Calculated properties

* rhombohedral Co5Cu3 (R-3m, rhombohedral): r²SCAN D(E) averaged from about 0.2 eV below to about 0.2 eV above EF 0.701 states/eV per atom, spin polarisation near the Fermi level -58.92 %, maximum atom-resolved spin moment 1.905 Bohr magnetons
* tetragonal Co2PdNi9 (P4/mmm, tetragonal): SCAN+rVV10 net magnetization 0.89 Bohr magnetons per atom
* monoclinic LiFeBr2I2 (C2, monoclinic), -1.5% biaxial strain in the (001) plane: vdW-DF2 hole conductivity effective mass (directional harmonic mean) 2.111 m_e, maximum atom-resolved spin moment 3.532 Bohr magnetons
* tetragonal Ti4FeRh (P4/mmm, tetragonal), -1.5% uniaxial strain along [110]: HSE theoretical VBM–CBM gap 0.00 eV
* monoclinic Ga2B3N5 (Cm, monoclinic), +1.5% biaxial strain in the (010) plane: GGA-PBEsol (remark: doubtful) hole conductivity effective mass (directional harmonic mean) 0.660 m_e
* η-AuSn4 (Ccce, orthorhombic), +6.75% shear strain between [100] and [010]: GGA-PBEsol (remark: doubtful) strain energy Es 1.524 meV atom⁻¹
* tetragonal PtPd2Cu9 (P4/mmm, tetragonal): PET-OMat-S (machine-learned potential) lowest Γ-point phonon frequency excluding acoustic modes (imaginary reported as negative) 74.10 cm^-1
* orthorhombic Ba3Mg6Pt3Ag2Au (Fmm2, orthorhombic): r2SCAN+SOC (remark: doubtful: the average over energy may be far from the value at the Fermi level itself, and can even change the other way) D(E) averaged from about 0.4 eV below to about 0.4 eV above EF 0.421 states/eV per atom